DFT results

r2SCAN+rVV10 + SOC predicts that substitutional In on the Bi site in freestanding BiOCl monolayer (remark: one charge is never the lowest in HSE06 (negative U); such values missed their lab check) has an acceptor ionization energy (0/1-) of 3.04 eV, a (0/1-) level's depth below the conduction band minimum of -0.19 eV, a position of the 0/-1 defect transition level relative to E_vac of -4.70 eV, a (1-/2-) level relative to the valence band maximum of 2.84 eV, a (1-/2-) level's depth below the conduction band minimum of 0.01 eV and a position of the -1/-2 defect transition level relative to E_vac of -4.90 eV.

r2SCAN+rVV10 gives Sn-substituted Ruddlesden-Popper Sr2TiO4 (2 Sn on Ti sites per 4 f.u.) (lowest arrangement found, stress-free, space group Cmmm) (remark: not checked against measurements; its symmetry isn't settled) an average Sr–ligand bond length of 2.686 Å, a minimum first-shell bond length R_min of Sr of 2.408 Å, a Sr effective coordination number of 8.4, a largest strontium shift from the ideal position of 0.06 Å, an average Sn–ligand bond length of 2.036 Å and a minimum first-shell bond length R_min of Sn of 2.025 Å.

DFT (r2SCAN) gives N on O's site in amorphous In2O3 (at an O site originally bonded to In at 2.17 Å, In at 2.18 Å, In at 2.29 Å, In at 2.37 Å, Fermi level at the conduction band minimum, against ½N2 and ½O2) (remark: a learned potential made the glass; not checked against measurements, and a related check on crystals missed; one site in one model; in a larger cell the conduction band may take its electrons) an energy of formation for charge state -1 of 4.99 eV.

r2SCAN+rVV10 predicts that the etch step *Zr + *OH + HF(g) + HF(g) → *Zr-F + HF(g) + H2O(g) (HF turning OH into H2O, with a second HF as the proton's relay) on hydroxylated monoclinic ZrO2(-111), with 4.5 bridging OH per nm² (1.33 nm² cell) has a ZPE correction to the co-adsorption energy of the two molecules in the pre-reaction state of 0.14 eV and a zero-point vibrational energy correction to the overall reaction energy, separated reactants to separated products of -0.01 eV.

RPBE-D3//r2SCAN+rVV10 predicts that acetylacetone (enol) adsorbed on AlN(0001), with NH2 on three in four of the top Al atoms and NH3 on the rest (1.00 intact molecules per nm²) (remark: not checked against measurements; the slab has an unscreened polarization field) has an Ead (negative values indicate attraction to the surface) of -0.57 eV.

DFT (r2SCAN) predicts that one impact of a neutral 50 eV Ar atom on Cl/Si(100)-(2×1) (two Cl per dimer, one on each atom) (incident along the normal, on a line that passes 1.91 Å from Si 1.2 Å below the top and 0.14 Å from Si 2.5 Å below the top, slab at 0 K, at the moment of the greatest force on the projectile) (remark: not checked against measurements; one trajectory, not a mean) has an E_pot relative to the resting slab plus the isolated projectile of 24.50 eV.

r2SCAN-D4//ωB97X-D3(BJ) gives the gas-phase dissociative electron attachment e⁻ + LaCl2(NMe2) → LaCl(NMe2) + Cl⁻ (remark: not checked against measurements) a thermochemical threshold at 0 K of 1.75 eV.

hybrid DFT (HSE06) predicts that Cu replacing Al in alpha-alumina (space group R-3c) (charge -1, spin 1/2, about C1 symmetry, nucleus: Cu with 6 O at 1.92 to 2.16 Å, part of the defect and with the most spin) has a net spin within the atom's Voronoi cell of 0.783 electrons, a spin-up minus spin-down s occupation in the atom's PAW sphere of 0.007 electrons and an integrated d spin density inside the atomic PAW sphere of 0.783 electrons.

rev-vdW-DF2 predicts that cyclo[CH(SiCl2)CHCHCHCH] adsorbed on Si-terminated C49-TiSi2(021) (axes a < c < b) has a net charge of the adsorbed species by Bader analysis of -1.28 e, a ΔΦ upon adsorption (1 adsorbate per 1.36 nm²) of -0.04 eV and a top harmonic vibrational frequency of the adsorbed species of 3111 cm-1.

r2SCAN+rVV10 predicts that w-Al0.833Y0.167N with a 180° domain wall on (21-30) (kinked IDB*, kink spacing 2½ cells, migrating by kink motion, single random configuration of 216 sites) has an average bond length of Al in the domain interior of 1.913 Å, an average bond length of Y in the domain interior of 2.215 Å, an avg. Al bond length, DW region of 1.908 Å and an avg. Y bond length, DW region of 2.221 Å.

DFT (LDA) gives Pca2₁ Hf0.5Zr0.5O2 with 12.5% Bi on cation sites, compensated by vacancies on 3.12% of O sites (at zero stress, single quasirandom Hf14Zr14Bi4O62 supercell without domain walls, tensor axes: 1 long axis, 3 along P (P = 0 in fluorite)) (remark: not checked against measurements) a stiffness coefficient C11 of 326 GPa, a stiffness coefficient C22 of 334 GPa, a stiffness coefficient C33 of 329 GPa, a stiffness coefficient C23 of 121 GPa, a stiffness coefficient C13 of 115 GPa and a stiffness coefficient C12 of 139 GPa.

DFT (r2SCAN) gives Mg replacing Hf neighboring F replacing O in monoclinic hafnium oxide (charge -1, on the O site with 3 Hf at 2.04 to 2.14 Å, atom: Mg with 6 O at 2.01 to 2.48 Å and 1 F at 2.19 Å, part of the defect) a ground-state Bader charge of Mg of 1.71 e.